First-principles data

With HSEsol, we obtain for the point defect Ga_Si (site 1 of 2) in Nb3WSi2C6 (P3m1, #156) (sublattice concentration 1/6) a density of states within about 0.4 eV of the Fermi level of 0.299 states/eV per atom.